Calculated properties

Task: estimate the r2SCAN+U result for a neutral manganese monovacancy (V_{Mn}) in Na2MnGeO4 in Pc, #7 (Mn-rich conditions).
Answer: energy of formation 4.86 eV